Calculated properties

At the DFT-r2SCAN level, an O atom (bonded to 3 In and 1 Zn at 1.90 to 2.24 Å) in low-density amorphous InGaZnO4 (4.75 g/cm³) (quenched structure 6, no defects) (remark: such values missed their lab check; a learned potential made the glass) shows a quadrupole coupling C_Q of ¹⁷O of 1.86 MHz and a field-gradient asymmetry η of 0.41.